First-principles data

compound & space group & functional & result \\
\hline
KNa2IrBr6 & R3 & r²SCAN+rVV10 & electron effective mass m* 5.40 m_0 \\
AlBiAg2S4 & No. 31 & r2SCAN & theoretical dE_g^dir/d ln V 2.31 eV; bulk modulus under hydrostatic loading 40.8 GPa \\
CdTeF6 & No. 148 & r2SCAN & electron effective mass mn* (density of states) 2.0 m_0; 300 K effective density of conduction-band states NC 7.3e+19 cm^-3; energy distance from the lowest conduction band to the next 1.32 eV; hole effective mass 1.7 m_0; density of states effective mass of holes 4.8 m_0; NV (300 K) 2.6e+20 cm^-3 \\
Fe2Ba3O7 & No. 139 & r²SCAN+U & logarithmic derivative of the magnetic moment with respect to volume 0.21; bulk modulus under hydrostatic loading 115 GPa \\
CeSbN & No. 129 & r2SCAN & mean atomic volume 21.9 Å³/atom \\
Nb3Bi2Se6 & No. 193 & r²SCAN+rVV10 & D(EF) with spin-orbit interaction 0.40 per eV per atom \\
C2H7N4NaO2 & No. 62 & r²SCAN+rVV10 & energy separation ΔE to the next valence band 0.00 eV \\
Hf4SiC2As & No. 187 & r2SCAN & mean atomic volume 15.7 Å³/atom \\
Ti5AlTe2 & I4/mcm & r2SCAN & heat of formation -0.55 eV atom⁻¹ \\
cubic BaZrO3 & Pm-3m & r2SCAN & mean atoms-in-molecules (AIM) basin volume for Ba 22.6 Å^3; mean atoms-in-molecules (AIM) basin volume for Zr 9.9 Å^3; mean atoms-in-molecules (AIM) basin volume for O 14.0 Å^3 \\
Sn4Sr4Ba3 & No. 71 & r2SCAN & average Ba Bader charge 1.17 e; average Sr Bader charge 1.26 e; average Sn Bader charge -2.14 e \\
monoclinic sodium yttrium chloride & No. 14 & r²SCAN with spin–orbit coupling & magnitude of the valence-band spin splitting 0.00 meV; linear-in-k valence-band spin-splitting parameter 0.00 eV Å; conduction-band spin splitting 0.00 meV; k-linear conduction-band spin-splitting coefficient 0.00 eV Å \\